First-principles data

compound & system & theory & remark & thermochemical onset at 0 K [eV] \\
\hline
gas-phase ion-pair formation e⁻ + GaH2(NEt2) → GaH2⁻ + NEt2⁺ (rearranged) + e⁻ & - & CCSD(T)//ωB97X-D3(BJ) & not checked against measurements & 7.46 \\
dissociative electron capture by gaseous Mo(C$_{6}$H$_{6}$)(CO) to form the Mo(CO)⁻ anion and neutral C$_{6}$H$_{6}$ & - & r²SCAN-D4//ωB97X-D3(BJ) & not checked against measurements; the double hybrid and the other functionals disagree; a ground state's spin is unsure & 1.72 \\
gas-phase dissociative ionization e⁻ + Hf(NMe2)3 → Hf(NMe2)2 + NMe2⁺ + 2 e⁻ & - & r²SCAN-D4//ωB97X-D3(BJ) & not checked against measurements; a ground state's spin is unsure; the ion is taken intact, though it has a lower isomer & 12.53 \\
gas-phase dissociative ionization e⁻ + HfF4(NCMe) → HfF4 + MeCN⁺ + 2 e⁻ & NCMe: acetonitrile & ωB97M-V//ωB97X-D3(BJ) & not checked against measurements & 12.68 \\